1. ThAl2Si2 (P4/mmm), (100) surface: PET-MAD energy of H2's fragments side by side by a learned potential, which relaxed the structures -0.84 eV